DFT results

PBEsol0 gives Sc2AlN3 [Immm] (at a pressure of 10 GPa) a theoretical band gap of 2.03 eV. r²SCAN predicts that Hf2Cr3Mn [R-3m] (under uniaxial strain of +3.6% in the [11-20] direction) has a N(E) within ~0.2 eV of E_F of 0.596 states/eV per atom, a total energy per atom referenced to zero strain of 11.87 meV per atom and a uniaxial tensile stress (negative in compression) of 7.335 GPa.